r2SCAN+rVV10 gives a (1 0 0) slab of orthorhombic Ba₃OTe in #62 a surface formation energy of 0.3 J m-2.
HSE06 predicts that orthorhombic Li₂Cu₂SiS₄ in #62 has a theoretical minimum direct energy gap of 3.60 eV.
r2SCAN+rVV10, against HSE06's band edges predicts that a Hᵢ center in orthorhombic W₂SCl₂ in #63 has a depth of the donor charge transition level from the CBM of 1.52 eV, an acceptor CTL w.r.t. VBM of 0.53 eV and a deepest defect level measured from the nearest band edge of 0.53 eV.
r2SCAN gives tetragonal Zr₂As in #139 a formation energy per atom of -1.0 eV/atom.
r2SCAN predicts that tetragonal LuYO₂Cl₂ in #99 has a density of 6.14 g/cc and a cohesion energy of 6.16 eV/atom.
RPBE predicts that a (1 0 0) slab of orthorhombic NpSn₂ in #65 has a DFT-RPBE adsorption energy E_ads of H of 0.09 eV, an E_ads of CO (RPBE) of -0.85 eV and a RPBE ΔΔE_ads (H − CO) of 0.94 eV.
HSE06 predicts that monoclinic Rb₂Ti₂O₅ in #12 has a theoretical band-gap energy of 5.2 eV.
DD-r2SCANH with spin-orbit coupling gives Ruddlesden–Popper Cs₂PbBr₄ a theoretical band-gap energy of 3.0 eV.
Our DFT code (r2SCAN, Freysoldt) gives fourfold vacancy beside Y in polar HfO2 at Δμ(O) = −4.5 eV a thermal ionization energy of the first trapped electron of 2.10 eV, an optical trap depth of the first electron of 3.21 eV, a correlation energy (U) of 0.461 eV and a binding energy Eb of 0.695 eV.
r2SCAN+rVV10 gives trigonal PtZrS₄ in #164 a mean atomic volume of 21 Å³ per atom.
Our DFT code (PBEsol) predicts that the Si(001) surface after adding 1 C, 2 F and 1 H and removing 1 Si (configuration 78123e) has an E_rel (start = 0) of -0.18 eV.
PBE predicts that BaNiSn3 in I4mm has a mean atomic volume of 26 Å³ per atom.
r2SCAN predicts that hexagonal Pd₂PtSn₃ in #193 has a density of 10.48 g/cc, a decomposition energy ΔEd (compound minus competing phases) of 7 meV/atom, a cohesion energy of 4.47 eV/atom and a density of states at the Fermi level of 0.36 per eV per atom.
PBE surface energies in the Wulff construction gives the NbC (B₁) system at a degree of C richness of 1 a {100} facet fraction of 99.6 %.
r2SCAN+rVV10 predicts that tetragonal TlTcO₄ in #88 has a mean atomic volume of 17 Å³ per atom.
r2SCAN predicts that monoclinic Co₂Ni₃Zn₄ in #10 has a density of 8.81 g/cc, a decomposition energy ΔEd (compound minus competing phases) of 69 meV/atom, a cohesion energy of 3.37 eV/atom and a density of states at the Fermi level of 0.50 per eV per atom.
r2SCAN+rVV10 predicts that orthorhombic SrUO₄ has a net magnetic moment μ of 0.0 Bohr magnetons per atom.
r2SCAN gives tetragonal LaAgSi in #109 a net magnetic moment μ of 0.0 Bohr magnetons per atom.
VASP (PBEsol with hybrid band edges) gives GaSb, doped with 10^20.15 cm⁻³ Zn, grown at 700 °C with anion share 1 a log10 p (cm^-3) of 20.15, a log10 of the compensating charge density in cm⁻³ of 17.97 and a supersaturation in energy terms of -0.229 eV.
HSE06, with the vacuum from r2SCAN+rVV10 gives a (0 0 1) slab of triclinic CdAlBr₃Cl in #2 an ionization energy I from DFT-HSE06 of 6.62 eV and an electron affinity χ of the lowest-energy surface calculated with HSE06 of 3.04 eV.
r2SCAN gives BaPdPb in Pnma a mean atomic volume of 28 Å³ per atom.
r2SCAN gives BaCu2AsF in R-3m a net magnetic moment μ of 0.0 Bohr magnetons per atom.
r2SCAN gives hexagonal KLi₅Nb₆O₁₂ in #187 a formation energy per atom of -2.6 eV/atom.
HSE06 gives orthorhombic Ba₅W₂O₁₁ in #71 a theoretical band-gap energy of 4.0 eV.